Crystal & Space group & System & Functional & Remark & Result \\
\hline
orthorhombic Sc$_{2}$OSe$_{2}$ & Pnma & temperature: 300, mass of: Se, mass: 35.0 & Boltzmann equation in r2SCAN, with Se's mass set to 35 & - & Tr(κ$_{ph}$)/3 at T = 300 K from the phonon Boltzmann equation at the r2SCAN level, with one atomic species assigned a different mass 5.47 W/m·K; largest principal value of the r2SCAN BTE lattice thermal conductivity tensor at 300 K with the mass of one element artificially altered 8.45 W/m·K; r2SCAN BTE phonon thermal conductivity κ$_{ph}$ in the direction of poorest heat conduction at 300 K, with one element assigned a different mass 3.80 W/m·K; r2SCAN-BTE phonon thermal conductivity anisotropy factor (highest/lowest direction) at 300 K after changing the atomic mass of one element 2.23; κ$_{lat}$ (avg., isotopically pure, 300 K, r2SCAN-BTE, mass of one element modified) 5.52 W/m·K; average frequency-normalised phonon broadening at 300 K from Boltzmann transport in r2SCAN with a modified mass for one element 1.66 % \\
Al2SiS & I-42d & temperature: 300, mass of: S, mass: 8.0 & Boltzmann equation in r2SCAN, with S's mass set to 8 & - & Tr(κ$_{ph}$)/3 at T = 300 K from the phonon Boltzmann equation at the r2SCAN level, with one atomic species assigned a different mass 28.61 W/m·K; largest principal value of the r2SCAN BTE lattice thermal conductivity tensor at 300 K with the mass of one element artificially altered 28.98 W/m·K; r2SCAN BTE phonon thermal conductivity κ$_{ph}$ in the direction of poorest heat conduction at 300 K, with one element assigned a different mass 28.42 W/m·K; r2SCAN-BTE phonon thermal conductivity anisotropy factor (highest/lowest direction) at 300 K after changing the atomic mass of one element 1.02; κ$_{lat}$ (avg., isotopically pure, 300 K, r2SCAN-BTE, mass of one element modified) 28.83 W/m·K; average frequency-normalised phonon broadening at 300 K from Boltzmann transport in r2SCAN with a modified mass for one element 0.93 % \\
Sc3GaO6 & R-3 & temperature: 300, mass of: Ga, mass: 45.0 & Boltzmann equation in r2SCAN, with Ga's mass set to 45 & - & Tr(κ$_{ph}$)/3 at T = 300 K from the phonon Boltzmann equation at the r2SCAN level, with one atomic species assigned a different mass 14.12 W/m·K; largest principal value of the r2SCAN BTE lattice thermal conductivity tensor at 300 K with the mass of one element artificially altered 14.56 W/m·K; r2SCAN BTE phonon thermal conductivity κ$_{ph}$ in the direction of poorest heat conduction at 300 K, with one element assigned a different mass 13.25 W/m·K; r2SCAN-BTE phonon thermal conductivity anisotropy factor (highest/lowest direction) at 300 K after changing the atomic mass of one element 1.10; κ$_{lat}$ (avg., isotopically pure, 300 K, r2SCAN-BTE, mass of one element modified) 14.14 W/m·K; average frequency-normalised phonon broadening at 300 K from Boltzmann transport in r2SCAN with a modified mass for one element 1.43 % \\
tetragonal MgSnP$_{2}$ & I-42d & temperature: 300, grain: 20, mass of: Mg, mass: 112.4 & Boltzmann equation in r2SCAN+rVV10, with Mg's mass set to 112.4 & - & Tr(κ$_{ph}$)/3 at T = 300 K from the phonon Boltzmann equation at the r2SCAN level, with one atomic species assigned a different mass 23.97 W/m·K; largest principal value of the r2SCAN BTE lattice thermal conductivity tensor at 300 K with the mass of one element artificially altered 25.45 W/m·K; r2SCAN BTE phonon thermal conductivity κ$_{ph}$ in the direction of poorest heat conduction at 300 K, with one element assigned a different mass 23.23 W/m·K; r2SCAN-BTE phonon thermal conductivity anisotropy factor (highest/lowest direction) at 300 K after changing the atomic mass of one element 1.10; κ$_{lat}$ (avg., isotopically pure, 300 K, r2SCAN-BTE, mass of one element modified) 26.61 W/m·K; average frequency-normalised phonon broadening at 300 K from Boltzmann transport in r2SCAN with a modified mass for one element 0.40 % \\
Zn2Ge3O8 & C2/m & temperature: 300, mass of: Ge, mass: 118.7 & Boltzmann equation in r2SCAN, with Ge's mass set to 118.7 & - & Tr(κ$_{ph}$)/3 at T = 300 K from the phonon Boltzmann equation at the r2SCAN level, with one atomic species assigned a different mass 14.00 W/m·K; largest principal value of the r2SCAN BTE lattice thermal conductivity tensor at 300 K with the mass of one element artificially altered 16.90 W/m·K; r2SCAN BTE phonon thermal conductivity κ$_{ph}$ in the direction of poorest heat conduction at 300 K, with one element assigned a different mass 10.66 W/m·K; r2SCAN-BTE phonon thermal conductivity anisotropy factor (highest/lowest direction) at 300 K after changing the atomic mass of one element 1.59; κ$_{lat}$ (avg., isotopically pure, 300 K, r2SCAN-BTE, mass of one element modified) 14.33 W/m·K; average frequency-normalised phonon broadening at 300 K from Boltzmann transport in r2SCAN with a modified mass for one element 1.65 % \\
CaWO4 & I41/a & temperature: 300, mass of: Ca, mass: 87.6 & Boltzmann equation in r2SCAN, with Ca's mass set to 87.6 & - & Tr(κ$_{ph}$)/3 at T = 300 K from the phonon Boltzmann equation at the r2SCAN level, with one atomic species assigned a different mass 2.81 W/m·K; largest principal value of the r2SCAN BTE lattice thermal conductivity tensor at 300 K with the mass of one element artificially altered 2.86 W/m·K; r2SCAN BTE phonon thermal conductivity κ$_{ph}$ in the direction of poorest heat conduction at 300 K, with one element assigned a different mass 2.72 W/m·K; r2SCAN-BTE phonon thermal conductivity anisotropy factor (highest/lowest direction) at 300 K after changing the atomic mass of one element 1.05; κ$_{lat}$ (avg., isotopically pure, 300 K, r2SCAN-BTE, mass of one element modified) 2.82 W/m·K; average frequency-normalised phonon broadening at 300 K from Boltzmann transport in r2SCAN with a modified mass for one element 2.67 % \\
chalcopyrite ZnSnP$_{2}$ & - & temperature: 300, mass of: P, mass: 74.9 & Boltzmann equation in r2SCAN+rVV10, with P's mass set to 74.9 & - & Tr(κ$_{ph}$)/3 at T = 300 K from the phonon Boltzmann equation at the r2SCAN level, with one atomic species assigned a different mass 23.04 W/m·K; largest principal value of the r2SCAN BTE lattice thermal conductivity tensor at 300 K with the mass of one element artificially altered 23.69 W/m·K; r2SCAN BTE phonon thermal conductivity κ$_{ph}$ in the direction of poorest heat conduction at 300 K, with one element assigned a different mass 22.71 W/m·K; r2SCAN-BTE phonon thermal conductivity anisotropy factor (highest/lowest direction) at 300 K after changing the atomic mass of one element 1.04; κ$_{lat}$ (avg., isotopically pure, 300 K, r2SCAN-BTE, mass of one element modified) 23.83 W/m·K; average frequency-normalised phonon broadening at 300 K from Boltzmann transport in r2SCAN with a modified mass for one element 0.75 % \\
monoclinic HgCd$_{2}$S$_{3}$ & Cc & temperature: 300, mass of: Hg, mass: 112.4 & Boltzmann equation in r2SCAN, with Hg's mass set to 112.4 & - & Tr(κ$_{ph}$)/3 at T = 300 K from the phonon Boltzmann equation at the r2SCAN level, with one atomic species assigned a different mass 1.93 W/m·K; largest principal value of the r2SCAN BTE lattice thermal conductivity tensor at 300 K with the mass of one element artificially altered 2.02 W/m·K; r2SCAN BTE phonon thermal conductivity κ$_{ph}$ in the direction of poorest heat conduction at 300 K, with one element assigned a different mass 1.87 W/m·K; r2SCAN-BTE phonon thermal conductivity anisotropy factor (highest/lowest direction) at 300 K after changing the atomic mass of one element 1.08; κ$_{lat}$ (avg., isotopically pure, 300 K, r2SCAN-BTE, mass of one element modified) 1.95 W/m·K; average frequency-normalised phonon broadening at 300 K from Boltzmann transport in r2SCAN with a modified mass for one element 2.69 % \\
Mg2HgTe3 & Imm2 & temperature: 300, mass of: Hg, mass: 112.4 & Boltzmann equation in r2SCAN, with Hg's mass set to 112.4 & - & Tr(κ$_{ph}$)/3 at T = 300 K from the phonon Boltzmann equation at the r2SCAN level, with one atomic species assigned a different mass 2.43 W/m·K; largest principal value of the r2SCAN BTE lattice thermal conductivity tensor at 300 K with the mass of one element artificially altered 2.85 W/m·K; r2SCAN BTE phonon thermal conductivity κ$_{ph}$ in the direction of poorest heat conduction at 300 K, with one element assigned a different mass 2.13 W/m·K; r2SCAN-BTE phonon thermal conductivity anisotropy factor (highest/lowest direction) at 300 K after changing the atomic mass of one element 1.34; κ$_{lat}$ (avg., isotopically pure, 300 K, r2SCAN-BTE, mass of one element modified) 2.46 W/m·K; average frequency-normalised phonon broadening at 300 K from Boltzmann transport in r2SCAN with a modified mass for one element 2.37 % \\
zinc-blende ZnS & F-43m & temperature: 300, grain: 20, mass of: S, mass: 79.0 & Boltzmann equation in r2SCAN, with S's mass set to 79 & - & Tr(κ$_{ph}$)/3 at T = 300 K from the phonon Boltzmann equation at the r2SCAN level, with one atomic species assigned a different mass 25.61 W/m·K; largest principal value of the r2SCAN BTE lattice thermal conductivity tensor at 300 K with the mass of one element artificially altered 25.61 W/m·K; r2SCAN BTE phonon thermal conductivity κ$_{ph}$ in the direction of poorest heat conduction at 300 K, with one element assigned a different mass 25.61 W/m·K; r2SCAN-BTE phonon thermal conductivity anisotropy factor (highest/lowest direction) at 300 K after changing the atomic mass of one element 1.00; κ$_{lat}$ (avg., isotopically pure, 300 K, r2SCAN-BTE, mass of one element modified) 27.32 W/m·K; average frequency-normalised phonon broadening at 300 K from Boltzmann transport in r2SCAN with a modified mass for one element 0.70 % \\
cubic ordered Hg$_{0.75}$Zn$_{0.25}$S & P-43m & temperature: 300, mass of: Zn, mass: 200.6 & Boltzmann equation in r2SCAN+rVV10, with Zn's mass set to 200.6 & - & Tr(κ$_{ph}$)/3 at T = 300 K from the phonon Boltzmann equation at the r2SCAN level, with one atomic species assigned a different mass 0.74 W/m·K; largest principal value of the r2SCAN BTE lattice thermal conductivity tensor at 300 K with the mass of one element artificially altered 0.74 W/m·K; r2SCAN BTE phonon thermal conductivity κ$_{ph}$ in the direction of poorest heat conduction at 300 K, with one element assigned a different mass 0.74 W/m·K; r2SCAN-BTE phonon thermal conductivity anisotropy factor (highest/lowest direction) at 300 K after changing the atomic mass of one element 1.00; κ$_{lat}$ (avg., isotopically pure, 300 K, r2SCAN-BTE, mass of one element modified) 0.74 W/m·K; average frequency-normalised phonon broadening at 300 K from Boltzmann transport in r2SCAN with a modified mass for one element 6.98 % \\
cubic GeS$_{2}$ & Fd-3m & temperature: 300, mass of: Ge, mass: 118.7 & Boltzmann equation in r2SCAN, with Ge's mass set to 118.7 & - & Tr(κ$_{ph}$)/3 at T = 300 K from the phonon Boltzmann equation at the r2SCAN level, with one atomic species assigned a different mass 4.75 W/m·K; largest principal value of the r2SCAN BTE lattice thermal conductivity tensor at 300 K with the mass of one element artificially altered 4.75 W/m·K; r2SCAN BTE phonon thermal conductivity κ$_{ph}$ in the direction of poorest heat conduction at 300 K, with one element assigned a different mass 4.75 W/m·K; r2SCAN-BTE phonon thermal conductivity anisotropy factor (highest/lowest direction) at 300 K after changing the atomic mass of one element 1.00; κ$_{lat}$ (avg., isotopically pure, 300 K, r2SCAN-BTE, mass of one element modified) 4.82 W/m·K; average frequency-normalised phonon broadening at 300 K from Boltzmann transport in r2SCAN with a modified mass for one element 3.50 % \\
double perovskite Sr$_{2}$GdRuO$_{6}$ & - & temperature: 300, mass of: Sr, mass: 200.0 & Boltzmann equation in r2SCAN, with Sr's mass set to 200 & without scattering by spins & Tr(κ$_{ph}$)/3 at T = 300 K from the phonon Boltzmann equation at the r2SCAN level, with one atomic species assigned a different mass 2.83 W/m·K; largest principal value of the r2SCAN BTE lattice thermal conductivity tensor at 300 K with the mass of one element artificially altered 3.09 W/m·K; r2SCAN BTE phonon thermal conductivity κ$_{ph}$ in the direction of poorest heat conduction at 300 K, with one element assigned a different mass 2.64 W/m·K; r2SCAN-BTE phonon thermal conductivity anisotropy factor (highest/lowest direction) at 300 K after changing the atomic mass of one element 1.17; κ$_{lat}$ (avg., isotopically pure, 300 K, r2SCAN-BTE, mass of one element modified) 2.84 W/m·K; a-axis lattice thermal conductivity κ$_{lat}$ at 300 K with mass substitution on one element (r2SCAN, phonon BTE) 2.65 W/m·K \\
chalcopyrite MgSiAs$_{2}$ & - & temperature: 300, mass of: Mg, mass: 63.5 & Boltzmann equation in r2SCAN, with Mg's mass set to 63.5 & - & Tr(κ$_{ph}$)/3 at T = 300 K from the phonon Boltzmann equation at the r2SCAN level, with one atomic species assigned a different mass 13.37 W/m·K; largest principal value of the r2SCAN BTE lattice thermal conductivity tensor at 300 K with the mass of one element artificially altered 13.77 W/m·K; r2SCAN BTE phonon thermal conductivity κ$_{ph}$ in the direction of poorest heat conduction at 300 K, with one element assigned a different mass 12.57 W/m·K; r2SCAN-BTE phonon thermal conductivity anisotropy factor (highest/lowest direction) at 300 K after changing the atomic mass of one element 1.10; κ$_{lat}$ (avg., isotopically pure, 300 K, r2SCAN-BTE, mass of one element modified) 13.74 W/m·K; average frequency-normalised phonon broadening at 300 K from Boltzmann transport in r2SCAN with a modified mass for one element 0.63 % \\
tetragonal Mg$_{2}$HgCdSe$_{4}$ & I-42m & temperature: 300, grain: 50, mass of: Cd, mass: 65.4 & Boltzmann equation in r2SCAN+rVV10, with Cd's mass set to 65.4 & - & Tr(κ$_{ph}$)/3 at T = 300 K from the phonon Boltzmann equation at the r2SCAN level, with one atomic species assigned a different mass 1.91 W/m·K; largest principal value of the r2SCAN BTE lattice thermal conductivity tensor at 300 K with the mass of one element artificially altered 2.14 W/m·K; r2SCAN BTE phonon thermal conductivity κ$_{ph}$ in the direction of poorest heat conduction at 300 K, with one element assigned a different mass 1.45 W/m·K; r2SCAN-BTE phonon thermal conductivity anisotropy factor (highest/lowest direction) at 300 K after changing the atomic mass of one element 1.48; κ$_{lat}$ (avg., isotopically pure, 300 K, r2SCAN-BTE, mass of one element modified) 1.94 W/m·K; average frequency-normalised phonon broadening at 300 K from Boltzmann transport in r2SCAN with a modified mass for one element 2.54 % \\
ilmenite-type MgSnO$_{3}$ & R-3 & temperature: 300, grain: 20, mass of: Mg, mass: 40.1 & Boltzmann equation in r2SCAN, with Mg's mass set to 40.1 & - & Tr(κ$_{ph}$)/3 at T = 300 K from the phonon Boltzmann equation at the r2SCAN level, with one atomic species assigned a different mass 12.98 W/m·K; largest principal value of the r2SCAN BTE lattice thermal conductivity tensor at 300 K with the mass of one element artificially altered 13.26 W/m·K; r2SCAN BTE phonon thermal conductivity κ$_{ph}$ in the direction of poorest heat conduction at 300 K, with one element assigned a different mass 12.40 W/m·K; r2SCAN-BTE phonon thermal conductivity anisotropy factor (highest/lowest direction) at 300 K after changing the atomic mass of one element 1.07; κ$_{lat}$ (avg., isotopically pure, 300 K, r2SCAN-BTE, mass of one element modified) 13.29 W/m·K; average frequency-normalised phonon broadening at 300 K from Boltzmann transport in r2SCAN with a modified mass for one element 1.40 % \\
rhombohedral Gd$_{2}$SnI$_{2}$ & R-3m & temperature: 300, mass of: Sn, mass: 12.0 & Boltzmann equation in r2SCAN+rVV10, with Sn's mass set to 12 & without scattering by spins & Tr(κ$_{ph}$)/3 at T = 300 K from the phonon Boltzmann equation at the r2SCAN level, with one atomic species assigned a different mass 3.72 W/m·K; largest principal value of the r2SCAN BTE lattice thermal conductivity tensor at 300 K with the mass of one element artificially altered 5.13 W/m·K; r2SCAN BTE phonon thermal conductivity κ$_{ph}$ in the direction of poorest heat conduction at 300 K, with one element assigned a different mass 0.89 W/m·K; r2SCAN-BTE phonon thermal conductivity anisotropy factor (highest/lowest direction) at 300 K after changing the atomic mass of one element 5.77; κ$_{lat}$ (avg., isotopically pure, 300 K, r2SCAN-BTE, mass of one element modified) 3.76 W/m·K; a-axis lattice thermal conductivity κ$_{lat}$ at 300 K with mass substitution on one element (r2SCAN, phonon BTE) 5.13 W/m·K \\
scheelite-type LuAsO$_{4}$ & - & temperature: 300, grain: 20, mass of: As, mass: 50.9 & Boltzmann equation in r2SCAN, with As's mass set to 50.9 & - & Tr(κ$_{ph}$)/3 at T = 300 K from the phonon Boltzmann equation at the r2SCAN level, with one atomic species assigned a different mass 9.24 W/m·K; largest principal value of the r2SCAN BTE lattice thermal conductivity tensor at 300 K with the mass of one element artificially altered 10.35 W/m·K; r2SCAN BTE phonon thermal conductivity κ$_{ph}$ in the direction of poorest heat conduction at 300 K, with one element assigned a different mass 7.01 W/m·K; r2SCAN-BTE phonon thermal conductivity anisotropy factor (highest/lowest direction) at 300 K after changing the atomic mass of one element 1.48; κ$_{lat}$ (avg., isotopically pure, 300 K, r2SCAN-BTE, mass of one element modified) 9.25 W/m·K; average frequency-normalised phonon broadening at 300 K from Boltzmann transport in r2SCAN with a modified mass for one element 1.10 % \\
hexagonal CaAl$_{9}$ZrO$_{15}$(BO$_{3}$) & P6$_{3}$/m & temperature: 300, mass of: Al, mass: 69.7 & Boltzmann equation in r2SCAN, with Al's mass set to 69.7 & - & Tr(κ$_{ph}$)/3 at T = 300 K from the phonon Boltzmann equation at the r2SCAN level, with one atomic species assigned a different mass 5.66 W/m·K; largest principal value of the r2SCAN BTE lattice thermal conductivity tensor at 300 K with the mass of one element artificially altered 7.25 W/m·K; r2SCAN BTE phonon thermal conductivity κ$_{ph}$ in the direction of poorest heat conduction at 300 K, with one element assigned a different mass 4.86 W/m·K; r2SCAN-BTE phonon thermal conductivity anisotropy factor (highest/lowest direction) at 300 K after changing the atomic mass of one element 1.49; κ$_{lat}$ (avg., isotopically pure, 300 K, r2SCAN-BTE, mass of one element modified) 5.73 W/m·K; average frequency-normalised phonon broadening at 300 K from Boltzmann transport in r2SCAN with a modified mass for one element 1.61 % \\
ordered ReSe₀.₅S₁.₅ & P1̄, No. 2 & temperature: 300, mass of: Se, mass: 127.6 & Boltzmann equation in r2SCAN+rVV10, with Se's mass set to 127.6 & - & Tr(κ$_{ph}$)/3 at T = 300 K from the phonon Boltzmann equation at the r2SCAN level, with one atomic species assigned a different mass 33.99 W/m·K; κ$_{lat}$ (avg., isotopically pure, 300 K, r2SCAN-BTE, mass of one element modified) 34.84 W/m·K; average frequency-normalised phonon broadening at 300 K from Boltzmann transport in r2SCAN with a modified mass for one element 0.32 %; coherence fraction κ$_{C}$/(κ$_{P}$ + κ$_{C}$) at 300 K from r2SCAN BTE calculations with one element's mass modified 0.15 %; four-phonon scattering fraction for heat-carrying modes at 300 K from the Boltzmann transport equation with r2SCAN and an altered atomic mass for one element 1.5 %; Λ$_{50}$ at 300 K (phonon BTE, r2SCAN, mass of one element changed) 209.4 nm \\
orthorhombic CaSc$_{2}$O$_{4}$ & Cmcm & temperature: 300, mass of: Sc, mass: 175.0 & Boltzmann equation in r2SCAN, with Sc's mass set to 175 & - & Tr(κ$_{ph}$)/3 at T = 300 K from the phonon Boltzmann equation at the r2SCAN level, with one atomic species assigned a different mass 8.82 W/m·K; largest principal value of the r2SCAN BTE lattice thermal conductivity tensor at 300 K with the mass of one element artificially altered 12.43 W/m·K; r2SCAN BTE phonon thermal conductivity κ$_{ph}$ in the direction of poorest heat conduction at 300 K, with one element assigned a different mass 6.61 W/m·K; r2SCAN-BTE phonon thermal conductivity anisotropy factor (highest/lowest direction) at 300 K after changing the atomic mass of one element 1.88; κ$_{lat}$ (avg., isotopically pure, 300 K, r2SCAN-BTE, mass of one element modified) 8.85 W/m·K; average frequency-normalised phonon broadening at 300 K from Boltzmann transport in r2SCAN with a modified mass for one element 1.89 % \\
orthorhombic CsMgScS$_{3}$ & Cmcm & temperature: 300, mass of: Cs, mass: 23.0 & Boltzmann equation in r2SCAN, with Cs's mass set to 23 & - & Tr(κ$_{ph}$)/3 at T = 300 K from the phonon Boltzmann equation at the r2SCAN level, with one atomic species assigned a different mass 2.81 W/m·K; largest principal value of the r2SCAN BTE lattice thermal conductivity tensor at 300 K with the mass of one element artificially altered 4.20 W/m·K; r2SCAN BTE phonon thermal conductivity κ$_{ph}$ in the direction of poorest heat conduction at 300 K, with one element assigned a different mass 0.89 W/m·K; r2SCAN-BTE phonon thermal conductivity anisotropy factor (highest/lowest direction) at 300 K after changing the atomic mass of one element 4.72; κ$_{lat}$ (avg., isotopically pure, 300 K, r2SCAN-BTE, mass of one element modified) 2.84 W/m·K; average frequency-normalised phonon broadening at 300 K from Boltzmann transport in r2SCAN with a modified mass for one element 2.50 % \\
orthorhombic ZnPt$_{3}$O$_{6}$ & Cmmm & temperature: 300, mass of: Pt, mass: 57.5 & Boltzmann equation in r2SCAN, with Pt's mass set to 57.5 & - & Tr(κ$_{ph}$)/3 at T = 300 K from the phonon Boltzmann equation at the r2SCAN level, with one atomic species assigned a different mass 18.53 W/m·K; largest principal value of the r2SCAN BTE lattice thermal conductivity tensor at 300 K with the mass of one element artificially altered 25.33 W/m·K; r2SCAN BTE phonon thermal conductivity κ$_{ph}$ in the direction of poorest heat conduction at 300 K, with one element assigned a different mass 13.91 W/m·K; r2SCAN-BTE phonon thermal conductivity anisotropy factor (highest/lowest direction) at 300 K after changing the atomic mass of one element 1.82; κ$_{lat}$ (avg., isotopically pure, 300 K, r2SCAN-BTE, mass of one element modified) 18.83 W/m·K; average frequency-normalised phonon broadening at 300 K from Boltzmann transport in r2SCAN with a modified mass for one element 1.58 % \\
orthorhombic Mg$_{2}$InPN$_{4}$ & Pmn2$_{1}$ & temperature: 300, mass of: Mg, mass: 65.4 & Boltzmann equation in r2SCAN, with Mg's mass set to 65.4 & - & Tr(κ$_{ph}$)/3 at T = 300 K from the phonon Boltzmann equation at the r2SCAN level, with one atomic species assigned a different mass 31.94 W/m·K; largest principal value of the r2SCAN BTE lattice thermal conductivity tensor at 300 K with the mass of one element artificially altered 35.43 W/m·K; r2SCAN BTE phonon thermal conductivity κ$_{ph}$ in the direction of poorest heat conduction at 300 K, with one element assigned a different mass 27.27 W/m·K; r2SCAN-BTE phonon thermal conductivity anisotropy factor (highest/lowest direction) at 300 K after changing the atomic mass of one element 1.30; κ$_{lat}$ (avg., isotopically pure, 300 K, r2SCAN-BTE, mass of one element modified) 33.29 W/m·K; average frequency-normalised phonon broadening at 300 K from Boltzmann transport in r2SCAN with a modified mass for one element 0.78 % \\
monoclinic ordered Hf$_{0.5}$Zr$_{0.5}$O$_{2}$ & P2$_{1}$/c & temperature: 300, mass of: Hf, mass: 91.2 & Boltzmann equation in r2SCAN, with Hf's mass set to 91.2 & - & Tr(κ$_{ph}$)/3 at T = 300 K from the phonon Boltzmann equation at the r2SCAN level, with one atomic species assigned a different mass 17.34 W/m·K; largest principal value of the r2SCAN BTE lattice thermal conductivity tensor at 300 K with the mass of one element artificially altered 21.26 W/m·K; r2SCAN BTE phonon thermal conductivity κ$_{ph}$ in the direction of poorest heat conduction at 300 K, with one element assigned a different mass 15.17 W/m·K; r2SCAN-BTE phonon thermal conductivity anisotropy factor (highest/lowest direction) at 300 K after changing the atomic mass of one element 1.40; κ$_{lat}$ (avg., isotopically pure, 300 K, r2SCAN-BTE, mass of one element modified) 17.50 W/m·K; average frequency-normalised phonon broadening at 300 K from Boltzmann transport in r2SCAN with a modified mass for one element 1.95 % \\
Ruddlesden-Popper Ba$_{2}$SnO$_{4}$ & I4/mmm & temperature: 300, mass of: Ba, mass: 87.6 & Boltzmann equation in r2SCAN, with Ba's mass set to 87.6 & - & Tr(κ$_{ph}$)/3 at T = 300 K from the phonon Boltzmann equation at the r2SCAN level, with one atomic species assigned a different mass 6.77 W/m·K; largest principal value of the r2SCAN BTE lattice thermal conductivity tensor at 300 K with the mass of one element artificially altered 7.47 W/m·K; r2SCAN BTE phonon thermal conductivity κ$_{ph}$ in the direction of poorest heat conduction at 300 K, with one element assigned a different mass 5.36 W/m·K; r2SCAN-BTE phonon thermal conductivity anisotropy factor (highest/lowest direction) at 300 K after changing the atomic mass of one element 1.39; κ$_{lat}$ (avg., isotopically pure, 300 K, r2SCAN-BTE, mass of one element modified) 6.80 W/m·K; average frequency-normalised phonon broadening at 300 K from Boltzmann transport in r2SCAN with a modified mass for one element 2.06 % \\
orthorhombic Sc$_{2}$SeO$_{6}$ & P2$_{1}$2$_{1}$2$_{1}$ & temperature: 300, mass of: Sc, mass: 88.9 & Boltzmann equation in r2SCAN, with Sc's mass set to 88.9 & - & Tr(κ$_{ph}$)/3 at T = 300 K from the phonon Boltzmann equation at the r2SCAN level, with one atomic species assigned a different mass 3.68 W/m·K; largest principal value of the r2SCAN BTE lattice thermal conductivity tensor at 300 K with the mass of one element artificially altered 4.08 W/m·K; r2SCAN BTE phonon thermal conductivity κ$_{ph}$ in the direction of poorest heat conduction at 300 K, with one element assigned a different mass 3.34 W/m·K; r2SCAN-BTE phonon thermal conductivity anisotropy factor (highest/lowest direction) at 300 K after changing the atomic mass of one element 1.22; κ$_{lat}$ (avg., isotopically pure, 300 K, r2SCAN-BTE, mass of one element modified) 3.69 W/m·K; average frequency-normalised phonon broadening at 300 K from Boltzmann transport in r2SCAN with a modified mass for one element 1.82 % \\
NaP4N7 & C2/c & temperature: 300, mass of: Na, mass: 137.3 & Boltzmann equation in r2SCAN, with Na's mass set to 137.3 & - & Tr(κ$_{ph}$)/3 at T = 300 K from the phonon Boltzmann equation at the r2SCAN level, with one atomic species assigned a different mass 13.01 W/m·K; κ$_{lat}$ (avg., isotopically pure, 300 K, r2SCAN-BTE, mass of one element modified) 13.03 W/m·K; average frequency-normalised phonon broadening at 300 K from Boltzmann transport in r2SCAN with a modified mass for one element 0.89 %; coherence fraction κ$_{C}$/(κ$_{P}$ + κ$_{C}$) at 300 K from r2SCAN BTE calculations with one element's mass modified 3.77 %; four-phonon scattering fraction for heat-carrying modes at 300 K from the Boltzmann transport equation with r2SCAN and an altered atomic mass for one element 7.5 %; Λ$_{50}$ at 300 K (phonon BTE, r2SCAN, mass of one element changed) 17.5 nm \\
hexagonal Sr$_{3}$(BO$_{3}$)As & P6$_{3}$/mmc & temperature: 300, mass of: Sr, mass: 137.3 & Boltzmann equation in r2SCAN, with Sr's mass set to 137.3 & - & Tr(κ$_{ph}$)/3 at T = 300 K from the phonon Boltzmann equation at the r2SCAN level, with one atomic species assigned a different mass 2.62 W/m·K; largest principal value of the r2SCAN BTE lattice thermal conductivity tensor at 300 K with the mass of one element artificially altered 2.75 W/m·K; r2SCAN BTE phonon thermal conductivity κ$_{ph}$ in the direction of poorest heat conduction at 300 K, with one element assigned a different mass 2.37 W/m·K; r2SCAN-BTE phonon thermal conductivity anisotropy factor (highest/lowest direction) at 300 K after changing the atomic mass of one element 1.16; κ$_{lat}$ (avg., isotopically pure, 300 K, r2SCAN-BTE, mass of one element modified) 2.71 W/m·K; average frequency-normalised phonon broadening at 300 K from Boltzmann transport in r2SCAN with a modified mass for one element 2.33 % \\
tetragonal LaBi$_{2}$O$_{4}$I & P4/mmm & temperature: 300, mass of: I, mass: 35.5 & Boltzmann equation in r2SCAN+rVV10, with I's mass set to 35.5 & - & Tr(κ$_{ph}$)/3 at T = 300 K from the phonon Boltzmann equation at the r2SCAN level, with one atomic species assigned a different mass 6.32 W/m·K; largest principal value of the r2SCAN BTE lattice thermal conductivity tensor at 300 K with the mass of one element artificially altered 8.75 W/m·K; r2SCAN BTE phonon thermal conductivity κ$_{ph}$ in the direction of poorest heat conduction at 300 K, with one element assigned a different mass 1.46 W/m·K; r2SCAN-BTE phonon thermal conductivity anisotropy factor (highest/lowest direction) at 300 K after changing the atomic mass of one element 5.99; κ$_{lat}$ (avg., isotopically pure, 300 K, r2SCAN-BTE, mass of one element modified) 6.32 W/m·K; average frequency-normalised phonon broadening at 300 K from Boltzmann transport in r2SCAN with a modified mass for one element 3.04 % \\
tetragonal CaAu$_{2}$O$_{4}$ & I4$_{1}$/a & temperature: 300, mass of: Ca, mass: 300.0 & Boltzmann equation in r2SCAN, with Ca's mass set to 300 & - & Tr(κ$_{ph}$)/3 at T = 300 K from the phonon Boltzmann equation at the r2SCAN level, with one atomic species assigned a different mass 7.61 W/m·K; largest principal value of the r2SCAN BTE lattice thermal conductivity tensor at 300 K with the mass of one element artificially altered 8.47 W/m·K; r2SCAN BTE phonon thermal conductivity κ$_{ph}$ in the direction of poorest heat conduction at 300 K, with one element assigned a different mass 7.18 W/m·K; r2SCAN-BTE phonon thermal conductivity anisotropy factor (highest/lowest direction) at 300 K after changing the atomic mass of one element 1.18; κ$_{lat}$ (avg., isotopically pure, 300 K, r2SCAN-BTE, mass of one element modified) 7.72 W/m·K; average frequency-normalised phonon broadening at 300 K from Boltzmann transport in r2SCAN with a modified mass for one element 0.87 % \\
orthorhombic Al$_{2}$SnO$_{4}$F$_{2}$ & Pnma & temperature: 300, mass of: Sn, mass: 72.6 & Boltzmann equation in r2SCAN, with Sn's mass set to 72.6 & - & Tr(κ$_{ph}$)/3 at T = 300 K from the phonon Boltzmann equation at the r2SCAN level, with one atomic species assigned a different mass 9.33 W/m·K; largest principal value of the r2SCAN BTE lattice thermal conductivity tensor at 300 K with the mass of one element artificially altered 10.19 W/m·K; r2SCAN BTE phonon thermal conductivity κ$_{ph}$ in the direction of poorest heat conduction at 300 K, with one element assigned a different mass 8.89 W/m·K; r2SCAN-BTE phonon thermal conductivity anisotropy factor (highest/lowest direction) at 300 K after changing the atomic mass of one element 1.15; κ$_{lat}$ (avg., isotopically pure, 300 K, r2SCAN-BTE, mass of one element modified) 9.42 W/m·K; average frequency-normalised phonon broadening at 300 K from Boltzmann transport in r2SCAN with a modified mass for one element 1.11 % \\